Simulation summary

antiparallel bilayer of boron phosphide with its upper layer shifted 5/12 of the cell's long diagonal from Ab Ac stacking, sites lettered from the bottom, anions in capitals, Ab Ba is at 1/3 by r²SCAN+rVV10 (remark: not checked against measurements) → energy relative to Ab Ba stacking -3.73 meV per unit cell, vdW gap d_vdW (atomic plane to atomic plane) 3.996 Å